With PBE+D3(BJ), we obtain for FSbSe2Sr (P4/nmm, no. 129) (-2.4% (001) biaxial strain) an energy relative to the unstrained cell of 11.28 meV/atom and a mean in-plane stress, positive in tension of -3.248 GPa.